Computed values

GGA-PBEsol run on Si7C4Ge3 (space group Imm2), +1.5% biaxial strain in the (001) plane finished: density of states within about 0.4 eV of the Fermi energy = 0.149 states/eV per atom, strain energy Es = 4.295 meV atom⁻¹, average of the two in-plane principal stresses (tension taken as positive) = 3.215 GPa
PBE+D3(BJ) run on W3TiS2Se6 (space group No. 6) finished: density of states within about 0.4 eV of the Fermi energy = 0.296 states/eV per atom
r²SCAN+rVV10 run on Pb3Si4C3Ge4 (space group No. 160), in the unit cell of Sn3Si4C3Ge4 finished: density of states within about 0.4 eV of the Fermi energy = 0.264 states/eV per atom
PW91 run on Ge2SiC (space group Pmm2), at 5 GPa finished: density of states within about 0.4 eV of the Fermi energy = 0.134 states/eV per atom
r²SCAN run on Hf3TiNb2N6 (space group No. 12), ε = +3% along [001], all other strain components zero finished: density of states within about 0.4 eV of the Fermi energy = 0.352 states/eV per atom, strain energy Es = 13.26 meV atom⁻¹, tension-positive uniaxial stress = 12.85 GPa
GGA-PBEsol run on Mo6Cr7 (space group No. 166) finished: density of states within about 0.4 eV of the Fermi energy = 1.171 states/eV per atom
revPBE run on NiAs (space group No. 36) (remark: doubtful) finished: density of states within about 0.4 eV of the Fermi energy = 0.635 states/eV per atom, ΔE relative to P63/mmc = -2.14 meV atom⁻¹
DFT-LDA run on W2C (space group No. 60), ε_[001] = +1.6%, uniaxial finished: density of states within about 0.4 eV of the Fermi energy = 0.471 states/eV per atom
GGA-PBEsol run on wolframite-type FeWO4, treated as non-magnetic (remark: doubtful: the average over energy may be far from the value at the Fermi level itself, and can even change the other way) finished: density of states within about 0.4 eV of the Fermi energy = 0.621 states/eV per atom
MS2 run on Sn3Pb3C4Ge2 (space group No. 156) (remark: doubtful: the average over energy may be far from the value at the Fermi level itself, and can even change the other way) finished: density of states within about 0.4 eV of the Fermi energy = 0.205 states/eV per atom
GGA-PBE run on Ti3MoS8 (space group No. 187), ε_[11-20] = +0.8%, uniaxial (remark: doubtful) finished: density of states within about 0.4 eV of the Fermi energy = 0.264 states/eV per atom
optB88-vdW run on Hf3MoTi2N6 (space group No. 12) finished: density of states within about 0.4 eV of the Fermi energy = 0.441 states/eV per atom
GGA-PBE run on MnAu (space group Pm-3m), on the lattice of MnZn finished: density of states within about 0.4 eV of the Fermi energy = 0.595 states/eV per atom, highest Γ-point phonon frequency of the simulation cell = 254.6 1/cm, maximum site-projected spin moment = 3.522 μB; vs measured: unstrained MnAu (distorted CsCl type, P4/mmm): ordered moment 3.5 μB (for Mn)
r²SCAN+rVV10 run on Ta4Nb3C7 (space group No. 160), biaxially strained by +2% in the (0001) plane finished: density of states within about 0.4 eV of the Fermi energy = 0.327 states/eV per atom, strain energy Es = 17.12 meV atom⁻¹, average of the two in-plane principal stresses (tension taken as positive) = 11.97 GPa
DFT-LDA run on VOF (space group No. 62) finished: density of states within about 0.4 eV of the Fermi energy = 0.387 states/eV per atom, degree of spin polarisation around EF = 93.73 %, maximum site-projected spin moment = 1.868 μB, ΔE relative to R-3 = -38.85 meV atom⁻¹
WC run on Ni4GeSi3 (space group P21) finished: density of states within about 0.4 eV of the Fermi energy = 0.299 states/eV per atom
DFT-LDA run on NbRu3O8 (space group Cmmm), -3% uniaxial strain along [100] finished: density of states within about 0.4 eV of the Fermi energy = 0.584 states/eV per atom
r²SCAN run on Ti2Pt2GeSi (space group No. 31), ε_[010] = +1%, uniaxial (remark: doubtful: the average over energy may be far from the value at the Fermi level itself, and can even change the other way) finished: density of states within about 0.4 eV of the Fermi energy = 0.381 states/eV per atom
GGA-PBE run on MgCdNi4O8 (space group I-4m2) finished: density of states within about 0.4 eV of the Fermi energy = 0.468 states/eV per atom, degree of spin polarisation around EF = 83.40 %, maximum site-projected spin moment = 0.768 μB
GGA-PBE run on NbTi3O8 (space group No. 21) (remark: doubtful) finished: density of states within about 0.4 eV of the Fermi energy = 0.349 states/eV per atom, degree of spin polarisation around EF = 22.75 %
DFT-LDA run on W2TiMoSe8 (space group Pmm2) finished: density of states within about 0.4 eV of the Fermi energy = 0.317 states/eV per atom
GGA-PBE run on Pd2TeSe3 (space group No. 4), biaxially strained by +1.6% in the (010) plane finished: density of states within about 0.4 eV of the Fermi energy = 0.545 states/eV per atom
GGA-PBE run on ZrNi7Si8 (space group Cmmm) finished: density of states within about 0.4 eV of the Fermi energy = 0.442 states/eV per atom
GGA-PBEsol run on inverse spinel Fe3O4 (remark: doubtful) finished: density of states within about 0.4 eV of the Fermi energy = 0.450 states/eV per atom